Simulation summary

formula & system & theory & remark & binding energy E$_{b}$ of the aluminum 2p3/2 level with respect to the vacuum level of the surface without adsorbates (calibrated to one measured line) [eV] \\
\hline
Al$_{2}$O$_{3}$(0001) (α phase, clean surface) & surface Al atom (bonded to 3 O, and to Cl of the adsorbate; 0.4 Å above the adsorbate-free surface's top heavy atom) beside intact adsorbed AlMe2Cl, adsorbed at an areal density of 0.73/nm² & PBEsol ΔSCF on r2SCAN+rVV10 geometries & its lab check passed, but had no case like this; its calibration, in a metal, may not carry over & 78.92 \\